Simulation summary

Crystal	Space group	System	Functional	Closest H-N contact [Å]	Distance from H to the nearest ideal N lattice site (vacant) [Å]	H jump distance [Å]
MoN (molybdenum mononitride)	Pnma	H interstitial migration, at the highest saddle for diffusion within the (100) plane, H next to 1 N, host N displaced off the lattice sites	r2SCAN meta-GGA	1.03	0.79	1.78